Calculated properties

Pb2Se3 (R-3c, rhombohedral)
functional: vdW-DF-C09
D(E) averaged from about 0.2 eV below to about 0.2 eV above E_F: 0.987 states/eV per atom

F6KRb2Ru (Fm-3m, cubic)
functional: WC
remark: doubtful: the average over energy may be far from the value at the Fermi level itself, and can even change the other way
D(E) averaged from about 0.2 eV below to about 0.2 eV above E_F: 0.811 states/eV per atom

CInNbTa (P-3m1, trigonal), in the NbVInC lattice
functional: r2SCAN meta-GGA
D(E) averaged from about 0.2 eV below to about 0.2 eV above E_F: 0.376 states/eV per atom
G_H: 129.1 GPa
Young's modulus (Voigt–Reuss–Hill average): 329.3 GPa
elastic constant C11: 386.4 GPa
elastic constant C12: 131.9 GPa
elastic constant C13: 194.8 GPa

FeCoB2 (Amm2), +1% biaxial strain in the (100) plane
functional: optB86b-vdW
D(E) averaged from about 0.2 eV below to about 0.2 eV above E_F: 0.657 states/eV per atom
⟨v_F⟩: 2.059 10⁵ m/s
spin polarisation in the vicinity of the Fermi level: -30.14 %
maximum local spin moment: 0.905 μ_B

Ag7Al2 (P-3m1, trigonal)
functional: GGA-PBEsol
D(E) averaged from about 0.2 eV below to about 0.2 eV above E_F: 0.278 states/eV per atom

Pd2CuGa (P4/mmm), +1.6% biaxial strain in the (001) plane, other dimensions held
functional: HSE06 hybrid DFT
D(E) averaged from about 0.2 eV below to about 0.2 eV above E_F: 0.153 states/eV per atom
⟨v_F⟩: 7.476 10⁵ m/s
E_strain: 7.369 meV per atom
average of the two in-plane principal stresses (tension taken as positive): 5.067 GPa

CuNi2Zr (I4/mmm, tetragonal), in the ZrPd2Cu lattice
functional: GGA-PBEsol
D(E) averaged from about 0.2 eV below to about 0.2 eV above E_F: 0.463 states/eV per atom
⟨v_F⟩: 4.075 10⁵ m/s
maximum local spin moment: 0.000 μ_B

HfVCr2N2 (Amm2), on the lattice of HfVMo2N2
functional: optB86b-vdW
D(E) averaged from about 0.2 eV below to about 0.2 eV above E_F: 0.869 states/eV per atom
spin polarisation in the vicinity of the Fermi level: -2.39 %
maximum local spin moment: 1.542 μ_B

CFe6Si2 (P-62m, hexagonal), spin-restricted
functional: DFT-LDA
D(E) averaged from about 0.2 eV below to about 0.2 eV above E_F: 1.530 states/eV per atom

BFe6Si2 (P-62m, hexagonal), biaxially strained by +3% in the (0001) plane
functional: GGA-PBEsol
D(E) averaged from about 0.2 eV below to about 0.2 eV above E_F: 0.697 states/eV per atom
spin polarisation in the vicinity of the Fermi level: -36.54 %
maximum local spin moment: 2.114 μ_B
E_strain: 18.58 meV per atom
average of the two in-plane principal stresses (tension taken as positive): 9.052 GPa

Ag3AuCo3Rh (P-4m2, tetragonal), in the RhCo3Ag3Cu lattice
functional: WC
D(E) averaged from about 0.2 eV below to about 0.2 eV above E_F: 1.106 states/eV per atom
spin polarisation in the vicinity of the Fermi level: -70.20 %
maximum local spin moment: 1.768 μ_B

CoNi2PtSi4 (I4mm, tetragonal)
functional: LDA (VWN)
D(E) averaged from about 0.2 eV below to about 0.2 eV above E_F: 0.361 states/eV per atom

ordered LaSb0.8As0.2 (Immm, orthorhombic)
functional: r2SCAN meta-GGA
D(E) averaged from about 0.2 eV below to about 0.2 eV above E_F: 0.072 states/eV per atom

ordered Ta0.5Nb0.5Sn2 (I422, tetragonal)
functional: r2SCAN meta-GGA
D(E) averaged from about 0.2 eV below to about 0.2 eV above E_F: 0.550 states/eV per atom

As4BGa4Sb (R3m, rhombohedral), in the Ga4BP4Sb lattice
functional: BLYP
D(E) averaged from about 0.2 eV below to about 0.2 eV above E_F: 0.047 states/eV per atom

Cs4PtO4 (C2/m)
functional: TPSS
D(E) averaged from about 0.2 eV below to about 0.2 eV above E_F: 1.288 states/eV per atom

WCo3Si5 (I-4m2), +0.8% biaxial strain in the (001) plane
functional: HISS+SOC
D(E) averaged from about 0.2 eV below to about 0.2 eV above E_F: 0.202 states/eV per atom

In2NZn (Cmcm, orthorhombic), uniaxial strain ε = +1.5% along [100]
functional: N12
D(E) averaged from about 0.2 eV below to about 0.2 eV above E_F: 0.219 states/eV per atom

AgMg2SiSr (I4mm, tetragonal)
functional: r2SCAN meta-GGA
D(E) averaged from about 0.2 eV below to about 0.2 eV above E_F: 0.389 states/eV per atom

Pt3S3TeSe2 (Cm), -1.6% biaxial strain in the (001) plane
functional: r2SCAN meta-GGA
D(E) averaged from about 0.2 eV below to about 0.2 eV above E_F: 0.166 states/eV per atom

BiLa3LuSb3 (Amm2, orthorhombic)
functional: r2SCAN meta-GGA
D(E) averaged from about 0.2 eV below to about 0.2 eV above E_F: 0.091 states/eV per atom

Ca2In (Cmcm, orthorhombic)
functional: GGA-PBEsol
remark: doubtful
D(E) averaged from about 0.2 eV below to about 0.2 eV above E_F: 0.789 states/eV per atom

Al2C2NbZr3 (P3m1, trigonal)
functional: MS2
D(E) averaged from about 0.2 eV below to about 0.2 eV above E_F: 0.363 states/eV per atom

TaRu (P4/mmm), +0.5% biaxial strain in the (100) plane
functional: r2SCAN meta-GGA
D(E) averaged from about 0.2 eV below to about 0.2 eV above E_F: 0.932 states/eV per atom
⟨v_F⟩: 5.081 10⁵ m/s
E_strain: 0.950 meV per atom
average of the two in-plane principal stresses (tension taken as positive): 2.092 GPa

AuInSb4Sn4 (P2, monoclinic)
functional: MGGAC
D(E) averaged from about 0.2 eV below to about 0.2 eV above E_F: 0.460 states/eV per atom

RuS4Sr2 (I4/mmm, tetragonal), at a pressure of 1 GPa
functional: GGA-PBEsol
D(E) averaged from about 0.2 eV below to about 0.2 eV above E_F: 0.658 states/eV per atom

Al2NdNi (Cmcm, orthorhombic), uniaxial strain ε = -1% along [001]
functional: r2SCAN meta-GGA
D(E) averaged from about 0.2 eV below to about 0.2 eV above E_F: 0.618 states/eV per atom
spin polarisation in the vicinity of the Fermi level: 2.11 %
maximum local spin moment: 2.901 μ_B

Al8Au (I4/mmm, tetragonal)
functional: r2SCAN-L
D(E) averaged from about 0.2 eV below to about 0.2 eV above E_F: 0.328 states/eV per atom

BiCd2Cl (R3m, rhombohedral)
functional: TPSS
D(E) averaged from about 0.2 eV below to about 0.2 eV above E_F: 0.187 states/eV per atom
⟨v_F⟩: 3.658 10⁵ m/s

SrZn3Ga (I4mm), +0.75% biaxial strain in the (110) plane
functional: GGA-PBEsol
D(E) averaged from about 0.2 eV below to about 0.2 eV above E_F: 0.453 states/eV per atom
E_strain: 0.504 meV per atom
average of the two in-plane principal stresses (tension taken as positive): 0.739 GPa

Ti2GaN (P63/mmc), +0.8% uniaxial strain along [1-100]
functional: GGA-PBEsol
D(E) averaged from about 0.2 eV below to about 0.2 eV above E_F: 0.416 states/eV per atom
E_strain: 0.685 meV per atom
σ_uniaxial (tensile > 0): 2.128 GPa

RuYF6 (R-3m)
functional: r2SCAN meta-GGA
D(E) averaged from about 0.2 eV below to about 0.2 eV above E_F: 0.684 states/eV per atom
spin polarisation in the vicinity of the Fermi level: -100 %